Computed values

We ran DFT-r2SCAN on a neutral C vacancy in Pb2O(CO3) [P212121] (C-rich) and found that its ΔEf without atomic relaxation is 9.67 eV.
We ran r2SCAN + spin-orbit coupling on mobile holes (h⁺) in orthorhombic Ca5Ga2Sb6 [Pbam] (remark: The undoped crystal's own electrons and holes change the coefficient by 10 μV/K or more up to 10¹⁹ per cm³ at 300 K, up to 10²⁰ at 600 K and up to 10²⁰ at 900 K, and the second set's often at heavier doping and lower temperature too. Those values, of which some even have their sign reversed, hang on the gap, and on giving electrons and holes the same relaxation time. r2SCAN usually makes a gap too narrow. HSE06 gives these bands a gap of 0.30 eV) and found that its absolute Seebeck coefficient S(T = 900 K) at doping level N = 1e+19 cm⁻³ is 1 uV/K.